First-principles data

* Co3Cu2 (R-3m), (10-11) surface plane, 4.3 Å film: r²SCAN WF 4.46 eV
* WMo2Co2 (I4mm), (100) surface, 10.8 Å film: r2SCAN+rVV10 WF 4.06 eV
* InAu3Sn3 (R-3), (0001) surface plane, 11.9 Å film: r²SCAN WF 4.40 eV
* CaYPt4Sn2 (P-6m2), (11-20) surface plane, 6.8 Å film: r2SCAN+SOC WF 3.98 eV
* Ag3Cu7 (P4mm), (110) surface plane, 5.8 Å film: DFT-LDA WF 4.96 eV
* Pt2PdIn4 (R-3m), (10-11) surface, 3.6 Å film: HISS WF 4.00 eV
* Hf2RuAu6 (C2/m), (100) surface, 12.0 Å film: BLYP WF 4.19 eV
* WIr2Ga (P4/mmm), (110) surface, 10.0 Å film: GGA-PBEsol WF 4.83 eV